Computed values

Compound, System, Method, Remark, Longest Ta-Br bond length in the adsorbate [Å]
TaBr5 adsorbate on Si-terminated TaSi2(10-12) bearing 7.9 Cl atoms nm⁻², 1.53 nm² cell, rev-vdW-DF2, the surface itself rearranges; the layer rearranges into a lower form than its reference; may include a further rebuilding of the surface, 2.49